* copper indium molybdenum oxide (CuInMo₂O₈) (C2/c): r²SCAN + spin-orbit coupling (remark: The undoped crystal's own electrons and holes change the coefficient by 10 μV/K or more up to 10¹⁹ per cm³ at 600 K and up to 10²⁰ at 900 K, and the second set's often at heavier doping and lower temperature too. Those values, of which some even have their sign reversed, hang on the gap, and on giving electrons and holes the same relaxation time. r2SCAN usually makes a gap too narrow. HSE06 gives these bands a gap of 1.18 eV) n_i(300 K) 8.4e+15 cm⁻³, n_i(600 K) 3.9e+18 cm⁻³, n_i(900 K) 4e+19 cm⁻³
* Cu₂CdGeTe₂Se₂ (C2): HSE06 + spin-orbit coupling n_i(600 K) 1.3e+16 cm⁻³, n_i(900 K) 3.3e+17 cm⁻³
* rucklidgeite (PbBi₂Te₄): r²SCAN + spin-orbit coupling (remark: The undoped crystal's own electrons and holes change the coefficient by 10 μV/K or more up to 10¹⁹ per cm³ at 300 K, up to 10²⁰ at 600 K and up to 10²⁰ at 900 K, and the second set's often at heavier doping and lower temperature too. Those values hang on the gap, and on giving electrons and holes the same relaxation time. r2SCAN usually makes a gap too narrow. HSE06 gives these bands a gap of 0.11 eV) n_i(300 K) 1.5e+18 cm⁻³, n_i(600 K) 1.2e+19 cm⁻³, n_i(900 K) 3.4e+19 cm⁻³
* CoSi₃P₃ (P2₁): HSE06 + spin-orbit coupling n_i(900 K) 3.3e+15 cm⁻³
* Bi₃SbSe₆ (P2₁/m): HSE06 + spin-orbit coupling n_i(600 K) 3.1e+16 cm⁻³, n_i(900 K) 9.8e+17 cm⁻³
* MgGa2Te4 (I-4): r²SCAN + spin-orbit coupling n_i(900 K) 7.9e+15 cm⁻³
* AgHg₂BSe₄ (I4̄): r²SCAN + spin-orbit coupling (remark: The undoped crystal's own electrons and holes change the coefficient by 10 μV/K or more up to 10¹⁸ per cm³ at 300 K, up to 10¹⁹ at 600 K and up to 10²⁰ at 900 K, and the second set's often at heavier doping and lower temperature too. Those values, of which some even have their sign reversed, hang on the gap, and on giving electrons and holes the same relaxation time. r2SCAN usually makes a gap too narrow. HSE06 gives these bands a gap of 0.59 eV) n_i(300 K) 2.2e+17 cm⁻³, n_i(600 K) 2.2e+18 cm⁻³, n_i(900 K) 7.8e+18 cm⁻³
* LaTiAsO2 (Cmcm): HSE06 + spin-orbit coupling n_i(300 K) 2e+18 cm⁻³, n_i(600 K) 9.6e+18 cm⁻³, n_i(900 K) 2.4e+19 cm⁻³
* tetragonal ZrOS (P4/nmm): r²SCAN + spin-orbit coupling n_i(600 K) 5.3e+14 cm⁻³, n_i(900 K) 4.4e+16 cm⁻³
* Ag₂CdSnSe₂S₂ (Fmm2): r²SCAN + spin-orbit coupling (remark: The undoped crystal's own electrons and holes change the coefficient by 10 μV/K or more up to 10¹⁹ per cm³ at 600 K and up to 10²⁰ at 900 K, and the second set's often at heavier doping and lower temperature too. Those values, of which some even have their sign reversed, hang on the gap, and on giving electrons and holes the same relaxation time. r2SCAN usually makes a gap too narrow. HSE06 gives these bands a gap of 0.91 eV) n_i(300 K) 6.3e+15 cm⁻³, n_i(600 K) 6e+17 cm⁻³, n_i(900 K) 3.9e+18 cm⁻³
* CdZnTeSe (Cc): r²SCAN + spin-orbit coupling n_i(600 K) 1.1e+14 cm⁻³, n_i(900 K) 1.1e+16 cm⁻³
* BaSrSn intermetallic (Pnma): HSE06 + spin-orbit coupling n_i(300 K) 1.7e+16 cm⁻³, n_i(600 K) 1.4e+18 cm⁻³, n_i(900 K) 9.1e+18 cm⁻³
* bismuth iodide (BiI₃) (P3̄1m): r²SCAN + spin-orbit coupling (remark: The undoped crystal's own electrons and holes change the coefficient by 10 μV/K or more up to 10¹⁸ per cm³ at 900 K, and the second set's often at heavier doping and lower temperature too. Those values hang on the gap, and on giving electrons and holes the same relaxation time. r2SCAN usually makes a gap too narrow. HSE06 gives these bands a gap of 1.53 eV) n_i(900 K) 5.4e+16 cm⁻³
* yttrium iridium germanide (YIrGe₂) (Immm): HSE06 + spin-orbit coupling n_i(300 K) 4.1e+21 cm⁻³, n_i(600 K) 4.1e+21 cm⁻³, n_i(900 K) 4.1e+21 cm⁻³
* scandium selenide (ScSe₂) (C2/m): r²SCAN + spin-orbit coupling (remark: The undoped crystal's own electrons and holes change the coefficient by 10 μV/K or more up to 10¹⁸ per cm³ at 900 K, and the second set's often at heavier doping and lower temperature too. Those values hang on the gap, and on giving electrons and holes the same relaxation time. r2SCAN usually makes a gap too narrow. HSE06 gives these bands a gap of 1.90 eV) n_i(900 K) 7.5e+16 cm⁻³
* AgScSeS (R3m): HSE06 + spin-orbit coupling n_i(900 K) 1.4e+15 cm⁻³